{"formula": "Li3Cu3N2", "sg": "R32", "case": "temperature: 300", "xc": "Boltzmann equation in PET-MAD, on a structure that the potential relaxed and DFT didn't", "relative coherence contribution to the lattice thermal conductivity at 300 K (BTE, machine-learned potential) [%]": 7, "four-phonon scattering rate normalized to the total rate for heat-carrying phonons at 300 K (BTE with MLP force constants) [%]": 9, "phonon mean free path at which the normalized cumulative κL reaches 0.5 (BTE with an MLFF, T = 300 K) [nm]": 11.6}
{"formula": "orthorhombic PdO₂ (palladium dioxide)", "sg": "Pnnm, No. 58", "case": "temperature: 300", "xc": "Boltzmann equation in PET-MAD, on a structure that the potential relaxed and DFT didn't", "relative coherence contribution to the lattice thermal conductivity at 300 K (BTE, machine-learned potential) [%]": 0.0, "four-phonon scattering rate normalized to the total rate for heat-carrying phonons at 300 K (BTE with MLP force constants) [%]": 5, "phonon mean free path at which the normalized cumulative κL reaches 0.5 (BTE with an MLFF, T = 300 K) [nm]": 53.0}
{"formula": "orthorhombic BaTeS₃", "sg": "Pnma, No. 62", "case": "temperature: 300", "xc": "Boltzmann equation in PET-MAD, on a structure that the potential relaxed and DFT didn't", "relative coherence contribution to the lattice thermal conductivity at 300 K (BTE, machine-learned potential) [%]": 31, "four-phonon scattering rate normalized to the total rate for heat-carrying phonons at 300 K (BTE with MLP force constants) [%]": 15, "phonon mean free path at which the normalized cumulative κL reaches 0.5 (BTE with an MLFF, T = 300 K) [nm]": 3.8}
{"formula": "ZnBr2", "sg": "P41212", "case": "temperature: 300", "xc": "Boltzmann equation in PET-MAD, on a structure that the potential relaxed and DFT didn't", "relative coherence contribution to the lattice thermal conductivity at 300 K (BTE, machine-learned potential) [%]": 18, "four-phonon scattering rate normalized to the total rate for heat-carrying phonons at 300 K (BTE with MLP force constants) [%]": 27, "phonon mean free path at which the normalized cumulative κL reaches 0.5 (BTE with an MLFF, T = 300 K) [nm]": 7.2}